Calculated properties

crystal & space group & method & E$_f$ [eV atom⁻¹] \\
\hline
Li2PdCl6 & P-31m & vdW-DF-cx & -1.09 \\
Ti$_4$HfTe$_4$ & I4/m & r²SCAN & -0.75 \\
NdCsTe$_4$ & P4/nbm & r²SCAN+rVV10 & -1.17 \\
Sr$_5$Ge$_3$ & I4/mcm & GGA-PBE & -0.56 \\